r²SCAN+rVV10 predicts that the NdPt₂(100) (Fd3̄m)/CaO(100) (Fm3̄m) interface (remark: this method failed a lab check: work of separation) has a work of separation W_sep of 1.05 J/m^2.